Formula & System & Functional & Remark & Electronic energy ΔE of the prereaction complex referenced to the free reactants [kJ/mol] & Electronic energy of the first transition structure (Mo–F formation accompanied by H transfer) measured from the reactants at infinite separation [kJ/mol] & Electronic energy of the uncleaved intermediate with a new non-water group attached to the metal, relative to the sum of the isolated reactant energies [kJ/mol] & Electronic energy of TS2 (Mo-N bond cleavage) relative to the separated reactants [kJ/mol] & Product complex (PC) electronic energy relative to infinitely separated reactants [kJ/mol] \\
\hline
cleavage by aqueous HF of the Mo–N bond in a MoO₂(OH)-NHMoO₂OH cluster modeling the oxidized surface of molybdenum nitride & 3 extra explicit H2O, [etchant] = 1 M, incoming ligand coordinates to the metal first & ωB97M-V/SMD//B3LYP-D4 & this method missed its lab check; includes the metal's uptake of water; the metal may hold too few waters; forms with a further bridge, which can be much lower, were left out & -85.5 & -73.4 & -116.9 & -83.4 & -170.5 \\